Calculated properties

formula & space group & case & functional & remark & result \\
\hline
A15 Mo$_{3}$Ge & - & (110) single crystal, in-plane transport perpendicular to [001], fully diffuse surface scattering (p = 0) & r²SCAN + a Boltzmann size-effect model & not checked against measurements; its bulk resistivity comes from a calculation that missed its lab check & thin-film resistivity at 295 K and 5 nm thickness 22.4 μΩ cm; thin-film resistivity at 295 K and 10 nm thickness 18.8 μΩ cm; thin-film resistivity at 295 K and 20 nm thickness 16.9 μΩ cm \\
amorphous Si$_{3}$N$_{4}$ surface with 4.3 NH$_{2}$ nm⁻² and 4.3 NH nm⁻² & - & reaction N-H* + HfCp2Cl2 → N-Hf(C5H5)2Cl* + HCl (HfCp2Cl2 = dichlorobis(cyclopentadienyl)hafnium), A = 1.16 nm² per cell & rev-vdW-DF2//r²SCAN+rVV10 & not checked against measurements; its edge-sharing tetrahedra may be unusually reactive; one patch of a glass that a learned potential made; the adsorbed by-product has given its proton to another atom; the slab has a lower form & ΔE$_{rxn}$ (separated reactants → adsorbed products) -0.74 eV; energy required to desorb the gaseous product 1.27 eV \\
Ti substituting for Al at the Σ5 (310)[001] symmetric tilt grain boundary in CsCl-type IrAl & - & one solute atom per 0.85 nm² & DFT (PBEsol) & not checked against measurements & minimum segregation energy over all sites, relative to a substitutional site in bulk IrAl (negative if bound) -0.52 eV \\
Ru(Me-amd)(CO)2 adsorbed on Ru/Si-terminated CsCl-type RuSi(110) & - & Me-amd: N,N'-dimethylacetamidinate & rev-vdW-DF2 & - & d(Ru–N) in the adsorbate 2.14 Å; largest Ru-C bond length inside the adsorbate 2.00 Å; largest C-O bond length inside the adsorbate 1.18 Å \\
tetragonal WSi$_{2}$ & I4/mmm & tungsten-site lanthanum ($\mathrm{La_{W}}$) & optB86b-vdW on r²SCAN geometries & not checked against measurements; may not be converged with the cell's size & E$_{sol}$(La), μ_La = E$_{bulk}$(La), μ_W = E$_{bulk}$(W) 5.52 eV \\
BaSb3 & C2/m & r2SCAN structure, axes c < b < a & LAK & without dispersion, so weakly bound layers or chains may lie too far apart; its Fermi surface is small, so slight doping could change this greatly & mean Fermi velocity v$_{F}$ 5.16 ×10⁵ m/s \\
gaseous Si(NCO)2 & - & name: bis(isocyanato)silicon & ωB97M-V//ωB97X-D3(BJ) & - & lowest-energy spin multiplicity 1 \\
hydrogenated amorphous silicon carbonitride (SiCN:H) with 39% H (modelled as Si36N22C28H54) & - & reaction Si-CH3 + CH3OH → Si-OCH3 + CH4 of one molecule with one Si-CH3 bond, at one 1.86 Å bond picked for a low product, with the attacked Si bonded to 1 H, 2 N and 1 C, and the leaving C to 3 H and 1 Si at angles of 105°, 107° and 120° to the bond & transition-state theory on r²SCAN+rVV10 & not checked against measurements; the glass is a bond-switching model; no tunnelling or back reaction & log₁₀ A (pre-exponential factor A in s⁻¹, with zero-point correction, 25 °C) 14.2; log10 of the rate constant in s⁻¹ from the pre-reaction complex at 400 °C -5.5; common logarithm of the rate per bond in s⁻¹ at sorption equilibrium with 1 bar of gas at 400 °C -11.7; log₁₀ A (pre-exponential factor A in s⁻¹, with zero-point correction, 400 °C) 13.1; log10 of the rate constant in s⁻¹ from the pre-reaction complex at 900 °C 2.1; common logarithm of the rate per bond in s⁻¹ at sorption equilibrium with 1 bar of gas at 900 °C -4.9 \\
monoclinic ordered Sc$_{0.125}$Al$_{0.875}$N & Cm & nitrogen-site hydrogen ($\mathrm{H_{N}}$), ordered alloy, site 4b, coordination 3 Al + 1 Sc, mean host bond length 1.91 Å & hybrid DFT (HSE06) & - & minimum H–Al interatomic distance in charge state +2 1.94 Å; displacement of H from the lattice site in charge state +2 0.24 Å; minimum H–Al interatomic distance in charge state +1 1.79 Å; displacement of H from the lattice site in charge state +1 0.66 Å; minimum H–Al interatomic distance in charge state 0 1.72 Å; displacement of H from the lattice site in charge state 0 1.30 Å \\
diffusion of the Si self-interstitial along the coincidence interface of Si-terminated CoSi2(111) with N-terminated wurtzite AlN(000-1) & - & periodic interface cell with 9:13 surface cells, 13.9° between the lattices, AlN strain 0.7% × 0.7% & DFT (PBEsol) & the same calculation in r2SCAN missed its lab check; an idealized interface; the defect's lowest form includes an antisite, and might come apart & E$_{seg}$ relative to the same defect in bulk CoSi$_{2}$ (negative = bound) -1.63 eV \\
SnO$_{2}$:Ce (P42/mnm, 2.08% of Sn sites, [Ce] = 5.7×10²⁰ cm⁻³) & - & periodically repeated neutral dopants, lattice constants fixed at the undoped r2SCAN values, no SOC & LAK on r²SCAN geometries & not checked against measurements & mean energy of the lowest Ce f level in the conduction band (above the valence band edge) 2.45 eV; bottom of the lowest Ce f level in the conduction band (above the valence band edge) 2.45 eV; top of the lowest Ce f level in the conduction band (above the valence band edge) 2.45 eV; filling of the lowest Ce f level in the conduction band 0.0 %; share on Ce of the lowest Ce f level in the conduction band 100 % \\
rutile TiO$_{2}$ & - & titanium-site aluminum ($\mathrm{Al_{Ti}}$), charge -1, atom: O with 1 Al at 1.91 Å and 2 Ti at 1.92 to 1.94 Å, 1.9 Å from the defect & HSE06 ΔSCF on r²SCAN geometries & such values missed their lab check & O 1s core-level binding energy shift from the defect-free crystal -0.05 eV \\
amorphous Ga-Zn oxide (Ga:Zn = 2:1) & - & O atom (bonded to 1 Ga and 2 Zn at 1.82 to 1.94 Å), defect-free, quenched sample 2 & DFT (r2SCAN) & such values missed their lab check; a learned potential made the glass & C_Q(¹⁷O) 5.39 MHz; EFG tensor asymmetry 0.13 \\
tetragonal CuAl$_{2}$(110) surface & I4/mcm & outer planes as cut: Al/Cu2/Al/Al2 at depths of 0.0/0.8/1.6/2.9 Å, axes: 6.0 × 6.0 × 4.9 Å & r²SCAN+rVV10//rev-vdW-DF2 & not checked against measurements; in this method the crystal is unstable against its neighbouring phases & E$_{surf}$ (at mid-range chemical potentials) 1.4 J/m^2 \\
YB6 & Pm-3m & r2SCAN structure & HSE06 + Boltzmann transport with a constant mean free path & not checked against measurements & three-axis average of the transverse orbital MR at a field-mean free path product of 100 T nm 0.93 %; three-axis average of the transverse orbital MR at a field-mean free path product of 1000 T nm 15 %; longitudinal orbital magnetoresistance Δρ/ρ at Bℓ = 100 T nm, averaged over three axes 1.1 %; longitudinal orbital magnetoresistance Δρ/ρ at Bℓ = 1000 T nm, averaged over three axes 15 % \\
dissociative electron attachment to gas-phase Ir(CO)(NO) producing Ir(NO)⁻ and CO & - & - & r²SCAN-D4//ωB97X-D3(BJ) & not checked against measurements & 0 K thermochemical threshold energy 1.37 eV \\
O at an interstitial site in amorphous In-Ga-Zn oxide (In:Ga:Zn = 2:1:2 at. ratio) & - & at a site where it rests at charge 0 as a peroxide ion, with O bonded to Ga at 2.12 Å, In at 2.23 Å, and O bonded to Ga at 1.94 Å, Zn at 1.97 Å & DFT (r2SCAN) & a learned potential made the glass; not checked against measurements, and a related check on crystals missed; one site in one model & (0/2−) CTL above the VBM 0.69 eV \\
the gas-phase dissociative ionization e⁻ + Cu(acac)(OH2) → Cu(OH2) + acac⁺ (rearranged) + 2 e⁻ & - & acac: acetylacetonato & PBE0-D3(BJ)//ωB97X-D3(BJ) & not checked against measurements & 0 K thermochemical threshold energy 12.10 eV \\
fragmentation of gas-phase TaO(OH)⁺ to OH⁺ and neutral TaO & - & - & ωB97M-V//ωB97X-D3(BJ) & not checked against measurements & ΔE$_{diss}$(0 K) 10.32 eV \\
cubic W & Im-3m & free-standing 1.75 nm thick (100) film, thickness 11 ML, temperature 300 K, current direction [001] & PBEsol on rescaled r²SCAN geometries & not checked against measurements & G$_{ball}$/W 16.7 G₀/nm; specific ballistic conductance G$_{b}$/A 0.747 ×10¹⁵ S/m²; Sharvin conductance per unit area relative to the bulk value 0.755; fraction of bulk conductivity at the same constant scattering time 0.390 \\
hydrogen-passivated Si(100)-2×1 surface with one hydrogen atom on each dimer atom & - & etch step H(g) → H (on the site's neighbour Si), with none of the surface's bonds parted (the first reaction of H• near the Si-Si back bond of (*O)(*Si)(*SiH)SiH; O inserted in one of its back bonds), simulation cell of 1.18 nm² & r²SCAN+rVV10 & not checked against measurements & reaction energy from separated reactants to product -0.93 eV \\
an isolated pair of neutral Cd and Os atoms & - & lowest electronic state found, relative to the separate atoms & scalar-relativistic LDA & not checked against measurements; lacks spin-orbit coupling, which matters here & interaction energy at a separation of 1.1 Å 171.2 eV; interaction energy at a separation of 1.2 Å 110.4 eV; interaction energy at a separation of 1.3 Å 71.51 eV; interaction energy at a separation of 1.4 Å 46.51 eV; interaction energy at a separation of 1.5 Å 30.24 eV; interaction energy at a separation of 1.6 Å 19.61 eV \\
an O vacancy near the interface of HfO2/SiO2 on Si(001) & - & 4.5 Å into the amorphous HfO2 from interface 2, the first interface of SiO2 with HfO2, at a site bonded to 3 Hf & hybrid DFT (HSE06) & one site in one model; a metastable level; the glass itself may hold the carrier; a nearby site is lower; a lower state of another sort isn't counted; not converged with the cell's size; this method missed its lab check & E$_{t}$ − E$_{v}$ (+1/0), Si 1.10 eV; trap depth below the Si conduction band, +1/0 transition 0.03 eV; thermodynamic transition level ε(+1/0) relative to the valence band maximum of amorphous SiO$_{2}$ 4.60 eV; trap depth below the conduction band of amorphous SiO$_{2}$, +1/0 transition 2.87 eV; thermodynamic transition level ε(+1/0) relative to the valence band maximum of amorphous HfO$_{2}$ 4.28 eV; trap depth below the conduction band of amorphous HfO$_{2}$, +1/0 transition 1.27 eV \\
the gas-phase dissociation InMe(OH) → In(OH) + CH3 & - & - & r²SCAN-D4//ωB97X-D3(BJ) & not checked against measurements & bond dissociation energy D_0 0.64 eV \\
the reaction MoO2* → MoO* + O* on Si-terminated tetragonal MoSi2(112) precovered with 12.1 O per nm² & - & 1.24 nm² cell & RPBE//rev-vdW-DF2 & the surface itself rearranges; the layer rearranges into a higher form than its reference, and a lower one may exist; an adsorbed atom has sunk below the surface; the layer has a lower arrangement that the search missed; may include a further rebuilding of the surface; the products may have a lower form, or attract & E$_{TS}$ − E(separately adsorbed products) 0.93 eV \\
the gas-phase dissociation InBrI → InI + Br & - & - & B2GP-PLYP-D3(BJ)//ωB97X-D3(BJ) & not checked against measurements & bond dissociation energy D_0 1.49 eV \\
amorphous SiO$_{2}$ network averaging 1/6 OH group per Si atom (model stoichiometry Si$_{36}$O$_{75}$H$_{6}$) & - & reaction Si-O + H2 → Si-H + H-O of one molecule with one Si-O bond, single typical site, bond length 1.62 Å, target Si coordination: 4 O, leaving O coordination: 2 Si, bond angle at O: 131°, molecule alongside but not yet reacted & r²SCAN+rVV10 & the glass is a bond-switching model & d(Si–O) between the attacked and leaving atoms 1.61 Å; d(Si–H) between the attacked atom and the attacking atom from the molecule 2.93 Å; H–H separation between the attacking and transferring atoms of the molecule 0.74 Å; distance of the transferred hydrogen atom from the leaving oxygen atom 2.78 Å \\
chlorinated m-HfO$_{2}$(-111) (2.3 terminal Cl/nm², 6.9 bridging Cl/nm²) & - & reaction Cl* + SiMe3(NMe2) → NMe2* + SiMe3Cl (SiMe3(NMe2) = (dimethylamino)trimethylsilane), in-plane cell area 1.31 nm², pressure of the gas 10 Pa & transition-state theory on r²SCAN+rVV10 & this method missed its lab check on sticking probabilities; includes the strain of a crowded layer & log10 of the site-normalized net reaction rate in s⁻¹ at 150 °C, with competing channels neglected -34.5; log10 of the site-normalized net reaction rate in s⁻¹ at 250 °C, with competing channels neglected -28.6; log10 of the site-normalized net reaction rate in s⁻¹ at 350 °C, with competing channels neglected -24.5; log10 of the site-normalized net reaction rate in s⁻¹ at 450 °C, with competing channels neglected -21.6 \\
gas-phase ion-pair dissociation e⁻ + AuF$_{3}$ → AuF$_{2}$⁺ + F⁻ + e⁻ & - & - & r²SCAN-D4//ωB97X-D3(BJ) & not checked against measurements & 0 K thermochemical threshold energy 10.45 eV \\
C11b MoSi2(110) / one sheet of graphene / C11b MoSi2(110) junction & - & ordered from the bottom up, 4:13:4 surface-cell coincidence, maximum strain 1.1%, close-packed rows of each crystal rotated from the preceding one's by 16° then 16°, zigzag rows for the 2D layer & r²SCAN+rVV10 & the same calculation in r2SCAN missed its lab check; an idealized interface & work of adhesion (between the graphene and the upper MoSi2) 0.50 J/m² \\
monoclinic ZrO$_{2}$ & P2$_{1}$/c & zirconium-site indium ($\mathrm{In_{Zr}}$), charge state -1 & DFT (r2SCAN) & - & In off-centering distance d$_{off}$ 0.05 Å \\
0.25 ML O(fcc)/Ir(111)-(2×2) & - & surface O atom (bonded to C of the adsorbate; 1.9 Å above the adsorbate-free surface's top heavy atom) beside reacted CF (split into CO (with O from the slab, on Ir) and F (on Ir)), at a coverage of 0.98/nm² & r²SCAN on r²SCAN+rVV10 geometries & other products may be lower & ground-state Bader charge of O -1.09 e; Bader charge of O with the core hole (hole charge included) -0.68 e \\